DFT results

Formula, Space group, System, Functional, Remark, Result
K2MnH6, Fm-3m, "Bi substituting for Mn, 1 in 4", DD-RSH-CAM, doubtful, calculated widest gap near the Fermi level 1.760 eV
Mg3MnN3, Cmcm, "phosphorus on the nitrogen site (P_{N}) (6-fold site), sublattice concentration 1/12", r2SCAN+rVV10, -, calculated widest gap near the Fermi level 0.439 eV; calculated gap between filled and empty levels 0.439 eV